First-principles data

crystal  system  theory  remark  result
clean Ru(0001)  surface Ru atom (bonded to 9 Ru, and to N of the adsorbate; 0.1 Å above the adsorbate-free surface's top heavy atom; one of 4 alike) beside the adsorbed product of the step N2H4 → NH2* + NH2* (N2H4 dissociates at its N-N bond), coverage 0.99 per nm²  r²SCAN+rVV10  the product may have lower forms  smallest bond length d(Ru–Ru) 2.60 Å; longest Ru–Ru bond 2.79 Å; r(Ru_surf–N_ads) 2.11 Å
amorphous In-Ga-Zn oxide (In:Ga:Zn = 1:1:4)  Zn atom (bonded to 4 O; 3.30 Å from the defect) at interstitial H (charge +1; as a hydroxyl; nearest metals In at 2.5 Å, Zn at 2.5 Å, Zn at 2.5 Å, Zn at 2.7 Å and In at 2.8 Å)  r²SCAN  not checked against measurements; a learned potential made the glass; includes a lasting rearrangement of the glass; without the cell's charged background, about 0.2 eV higher per unit of positive charge; with the core hole its sign may differ  Zn 1s BE shift (initial state only) vs. mean Zn BE of the defect-free film 0.27 eV; initial-state Zn 1s core-level binding energy shift relative to the same atom in the defect-free structure 0.25 eV
an O vacancy near the interface of amorphous Al2O3 on amorphous InGa3Zn2O8  1.7 Å into the amorphous InGa3Zn2O8 from interface 2, total charge 0, reaction: the O vacancy + H2 → 2 H on its cations  r²SCAN  one path at one site in one model; not checked against measurements  ΔEIS vs. neutral site + H2(g) 0.50 eV; EFS − E(site⁰) − E(H2, gas) 0.37 eV
the reaction acac* + O* → CH3C(O)CHC(CH2)O* + OH* on Mo(321)  acac: acetylacetonate  r²SCAN+rVV10//rev-vdW-DF2  not checked against measurements  reaction energy with each species adsorbed separately 0.08 eV